bare (110)-oriented tungsten surface, surface W atom (bonded to 10 W, and to N of the adsorbate; level with the adsorbate-free surface's top heavy atom; one of 3 alike) beside the adsorbed product of the step NMe2* → NMe* + CH3* (earlier: NMe2 is adsorbed alone), adsorption density 0.88 nm⁻² by RPBE ΔSCF on r2SCAN+rVV10 geometries (remark: its lab check passed, but had no case like this; the product may have lower forms) → core-level W 4f7/2 binding energy (from the Fermi level, calibrated to one measured line) 31.33 eV, core-level W 4f7/2 binding-energy shift (relative to the substrate's own line) -0.06 eV
bare (111)-oriented iridium surface, W atom (bonded to 6 Cl, and to Ir of the surface) of intact adsorbed WCl6, adsorption density 0.98 nm⁻² by RPBE ΔSCF on r2SCAN+rVV10 geometries (remark: its lab check passed, but had no case like this; its calibration, in a metal, may not carry over; at best metastable, as a reacted form is lower; less sure for a transition metal in a compound) → core-level W 4f7/2 binding energy (from the Fermi level, calibrated to one measured line) 33.01 eV
bare β-Si3N4(0001), W atom (bonded to 6 C) of intact adsorbed W(CO)6, coverage 0.67 per nm² by HSE06 ΔSCF on r2SCAN+rVV10 geometries (remark: its lab check passed, but had no case like this; the surface is metastable, as it has a lower form; its calibration, in a metal, may not carry over; less sure for a transition metal in a compound) → core-level W 4f7/2 binding energy (from the vacuum level of the adsorbate-free surface, calibrated to one measured line) 34.73 eV
hydroxylated α-Al₂O₃(0001) surface with 15.3 bridging OH groups per nm², W atom (in Cl4W; bonded to 4 Cl, and to O of the surface) of the adsorbed product of the step O-H* + WCl5 → O-WCl4* + HCl, adsorption density 0.73 nm⁻² by HSE06 ΔSCF on r2SCAN+rVV10 geometries (remark: its lab check passed, but had no case like this; its calibration, in a metal, may not carry over; the product may have lower forms; less sure, as electrons probably drifted into a level that the hole pulls down; about the mean of a spin-split line; less sure for a transition metal in a compound) → core-level W 4f7/2 binding energy (from the vacuum level of the adsorbate-free surface, calibrated to one measured line) 39.46 eV
bare (110)-oriented tantalum surface, W atom (in ClW; bonded to Cl, and to 4 Ta of the surface) of reacted WCl5 (split into ClW (on Ta) and 4 × Cl (on Ta)), adsorption density 0.81 nm⁻² by r2SCAN ΔSCF on r2SCAN+rVV10 geometries (remark: its lab check passed, but had no case like this; its calibration, in a metal, may not carry over; other products may be lower; less sure for a transition metal in a compound) → core-level W 4f7/2 binding energy (from the Fermi level, calibrated to one measured line) 30.46 eV
AlN(101̄0) with one OH on each surface Al atom and one H on each surface N atom, W atom (in F6W; bonded to 6 F, and to O of the surface) of reacted WF6 (turned into F6OW (with O from the slab, on Al)), adsorption density 1.08 nm⁻² by r2SCAN ΔSCF on r2SCAN+rVV10 geometries (remark: its lab check passed, but had no case like this; the surface is metastable, as it has a lower form; its calibration, in a metal, may not carry over; other products may be lower; less sure, as electrons probably drifted into a level that the hole pulls down; functionals disagree widely; less sure for a transition metal in a compound) → core-level W 4f7/2 binding energy (from the vacuum level of the adsorbate-free surface, calibrated to one measured line) 42.18 eV
bare (111)-oriented rhodium surface, W atom (bonded to O and 4 Cl, and to 2 Rh of the surface) of intact adsorbed WOCl4, adsorption density 1.01 nm⁻² by PBEsol ΔSCF on r2SCAN+rVV10 geometries (remark: its lab check passed, but had no case like this; partly dissociated, with a bond stretched by over 18%; its calibration, in a metal, may not carry over; at best metastable, as a reacted form is lower; less sure for a transition metal in a compound) → core-level W 4f7/2 binding energy (from the Fermi level, calibrated to one measured line) 32.90 eV
W(110)/a-Al₂O₃/W(110), W atom (bonded to 14 W at 2.73 to 3.22 Å; 4.4 Å into the electrode from the electrode's outer plane) in a stack by r2SCAN ΔSCF (remark: atoms' shifts narrowly missed their lab check; one small model of the interface; the stack has a lower, rebuilt form) → core-level W 4f7/2 binding energy (from the Fermi level, calibrated to one measured line) 31.10 eV, core-level W 4f binding-energy shift (relative to the mean line inside the electrode) -0.01 eV